Calculations on Mo_V (13-fold site) in V₂P (Pnma) (site fraction 1/16) with r²SCAN yield a lattice constant a of 6.165 Å, a lattice constant b of 3.265 Å, a lattice constant c of 7.528 Å, a mean distance from the doped site to its 13 nearest neighbours of 2.769 Å and a change in volume per atom of 0.693 %.
With r²SCAN, we obtain for Al₃RhSc₂YSi₂ (Amm2) a lattice constant a of 4.125 Å, a lattice constant b of 11.66 Å and a lattice constant c of 6.637 Å.
With r²SCAN, we obtain for Sn₂CuCo (P3̄m1) a lattice constant a of 4.001 Å, a lattice constant c of 5.079 Å, a density of 8.489 g/cm³, a mean distance to the nearest neighbour of 2.560 Å and a shortest distance between two atoms of 2.539 Å.
With GGA-PBEsol, we obtain for a slab model of the (110) surface of PdBaS₂ (thickness ≈ 11 Å) a lattice constant a of 5.589 Å, a lattice constant b of 6.287 Å, a mean distance to the nearest neighbour of 2.521 Å and a height between the outermost atoms of 9.408 Å.
With r²SCAN, we obtain for Cl substituting for Te (site 2 of 2) in ScTe (P63/mmc) (1 in 16) a lattice constant a of 4.121 Å, a lattice constant c of 13.79 Å, a mean distance from the doped site to its 6 nearest neighbours of 3.153 Å and a change in volume per atom of -0.171 %.
Calculations on Nb_Hf (site 1 of 2) in Hf₂GeSiO₈ (Cmm2) (site fraction 1/8) with GGA-PBEsol yield a lattice constant a of 6.411 Å, a lattice constant b of 6.460 Å, a lattice constant c of 6.059 Å, a mean distance from the doped site to its 6 nearest neighbours of 2.026 Å and a change in volume per atom of -0.335 %.
With rVV10, we obtain for Nb_Hf in HfSe₃ (P2₁/m) (site fraction 1/8) a lattice constant a of 5.408 Å, a lattice constant b of 3.747 Å, a lattice constant c of 9.498 Å, a mean distance from the doped site to its 8 nearest neighbours of 2.747 Å and a change in volume per atom of -2.010 %.
With r²SCAN, we obtain for ordered CdSe₀.₂Te₀.₈ (I4̄m2) a lattice constant a of 4.587 Å, a lattice constant c of 32.23 Å, a density of 5.637 g/cm³, a mean distance to the nearest neighbour of 2.791 Å and a shortest distance between two atoms of 2.699 Å.
Calculations on Sn_In (site 1 of 2) in ordered In₀.₅Ga₀.₅P (Cm) (x_Sn = 12.5%) with r²SCAN yield a lattice constant a of 13.29 Å, a lattice constant b of 4.003 Å, a lattice constant c of 7.034 Å, a mean distance from the doped site to its 4 nearest neighbours of 2.570 Å and a change in volume per atom of 0.914 %.
Calculations on Li substituting for Ti in ramsdellite TiO2 (Pnma) (1 in 8) with HSE yield a lattice constant a of 9.746 Å, a lattice constant b of 2.968 Å, a lattice constant c of 4.913 Å, a mean distance from the doped site to its 6 nearest neighbours of 2.201 Å and a change in volume per atom of 4.218 %.
With GGA-PBEsol, we obtain for O_F in Li₄HF₃ (Pm3̄m) (site fraction 1/12) a lattice constant a of 4.010 Å, a mean distance from the doped site to its 6 nearest neighbours of 1.950 Å and a change in volume per atom of 0.429 %.
With r²SCAN, we obtain for Na_Ti in RhTi₂ (I4/mmm) (site fraction 1/18) a lattice constant a of 3.065 Å, a lattice constant c of 9.843 Å, a mean distance from the doped site to its 14 nearest neighbours of 2.947 Å and a change in volume per atom of 1.101 %.